{"compound": "AgW3", "space_group": "Fm-3m, #225", "method": "EAM (force field)", "remark": "doubtful: the cell is unstable against strain in DFT", "compression modulus [GPa]": 283}
{"compound": "IrCu2Al3(010) surface", "space_group": "Cmmm, #65", "system": "18.8 Å film", "method": "optB88-vdW", "remark": "doubtful: it includes the strain energy of another functional's geometry", "surface energy per unit area [J m-2]": 1.30}
{"compound": "ordered In0.5Ga0.5Se", "space_group": "P63mc, #186", "method": "DFT-LDA", "electron effective mass [m_e]": 0.07}
{"compound": "alpha-quartz silica", "space_group": "P3221, #154", "system": "B(Si) defect, 1 in 9", "method": "LAK", "net spin magnetic moment per cell [μ_B]": 1, "largest single-site spin moment (m_max) [μ_B]": 0.280}
{"compound": "Sn5Si3", "space_group": "P-43m", "method": "GGA-PBE", "compression modulus [GPa]": 49}
{"compound": "lithium metagermanate(110) surface", "space_group": "Cmc21, #36", "system": "4.8 Å film", "method": "RPBE", "remark": "doubtful: it includes the strain energy of another functional's geometry", "surface energy per unit area [J m-2]": 0.90}
{"compound": "TiVO4", "space_group": "Pc", "method": "GGA-PBE", "enthalpy of formation [eV atom⁻¹]": -2.66}
{"compound": "CuPt-ordered InGaSb2", "space_group": "R3m", "system": "(11-20) surface, 4.5 Å film", "method": "vdW-DF-cx", "CBM depth below vacuum [eV]": 3.62}
{"compound": "ordered In0.5Ga0.5Sb0.5As0.5", "space_group": "P3m1, #156", "system": "Se(Sb) defect, 25% Se", "method": "DFT-LDA", "N(E) within ~0.4 eV of E_F [states/eV per atom]": 0.203}
{"compound": "lanthanum yttrium oxide", "space_group": "P-3m1, #164", "method": "MACE-MPA-0 (machine-learned potential)", "V/N [Å³ per atom]": 15.2}
{"compound": "defect stannite zinc indium selenide(101) surface", "space_group": "I-42m, #121", "system": "15.3 Å film", "method": "HSE06@PBE", "CBM depth below vacuum [eV]": 4.65}
{"compound": "In9AlGa2As12", "space_group": "Cm, #8", "method": "GGA-PBE", "In3AlAs4–In3GaAs4 mixing energy (R3m endmembers as reference) [meV/atom]": 0.571}
{"compound": "Ge3N4", "space_group": "I-43d", "system": "neutral F interstitial, 28-atom cell, Ge-rich", "method": "SevenNet-0 (machine-learned potential)", "ΔE_f [eV]": 1.28}
{"compound": "Ru3Rh4(100) surface", "space_group": "C2/m, #12", "system": "8.9 Å film", "method": "DFT-LDA", "vacuum work function [eV]": 4.83}
{"compound": "ordered InP0.6As0.4(11-20) surface", "space_group": "R3m, #160", "system": "4.2 Å film", "method": "GGA-PBEsol", "surface energy per unit area [J m-2]": 0.50}
{"compound": "ordered W0.5Mo0.5Se2", "space_group": "Pmma, #51", "system": "free-standing 2D crystal, 1 layer", "method": "PBE+D3(BJ)", "cleavage energy E_cl [J m-2]": 0.56}
{"compound": "ordered Mg0.25Zn0.75O(010) surface", "space_group": "Cm, #8", "system": "8.1 Å film", "method": "RPBE", "remark": "doubtful: it includes the strain energy of another functional's geometry", "surface energy per unit area [J m-2]": 1.13}
{"compound": "BiSbS3", "space_group": "C2/m, #12", "system": "free-standing 2D crystal, 1 layer", "method": "DFT-LDA", "CBM depth below vacuum [eV]": 5.43}
{"compound": "Ge3Si2C", "space_group": "Cm, #8", "system": "V(Si)⁰ defect (next to 1 C), 36-atom cell, from the pure elements", "method": "PBEsol+D3(BJ)", "remark": "doubtful: it includes the strain energy of another functional's geometry", "ΔE_f [eV]": 2.33}
{"compound": "ordered InTe0.125S0.125Se0.75", "space_group": "Cm, #8", "method": "r²SCAN+D3(BJ)", "enthalpy of formation [eV atom⁻¹]": -0.64}
{"compound": "ScInO3", "space_group": "R3c, #161", "method": "r2SCAN meta-GGA", "calculated band gap E_g [eV]": 3.25}
{"compound": "NbVO5", "space_group": "Cc, #9", "system": "N(O) defect (site 5 of 5), 1 in 20", "method": "GGA-PBEsol", "ΔE_sub [eV]": 4.92}
{"compound": "ordered AgAl0.5In0.5O2", "space_group": "P-31m, #162", "method": "GGA-PBE", "calculated band gap E_g [eV]": 0.95}
{"compound": "Ga2AlP3", "system": "(010) film, about 12 Å thick ({110} on the underlying cubic axes), with As for the outermost P", "method": "r2SCAN meta-GGA", "VBM depth below vacuum [eV]": 5.63}